Computed values

LAK on r²SCAN geometries predicts that an O atom (bonded to 1 In, 1 Ga and 1 Zn; to 1 In, 1 Ga and 2 Zn without the defect; 2.65 Å from the defect) at interstitial H (charge -1; as a hydroxyl; nearest metals Zn at 2.6 Å, Ga at 2.7 Å, In at 2.7 Å, Zn at 2.8 Å and Ga at 2.8 Å) in am-InGaZnO4 (remark: such values missed their lab check; a learned potential made the glass; metals trap two of the electrons, and in HSE06 such forms are almost never as stable as charge +1) has a ¹⁷O QCC (C_Q) of 4.47 MHz.